CuInSTe [Cc, No. 9] by r2SCAN+rVV10 shifted to the HSE06 gap -> refractive index at 589 nm at 7° to the c axis 3.45, nb(589 nm) 3.55, index of refraction at 589 nm approximately perpendicular to the bc-plane 3.63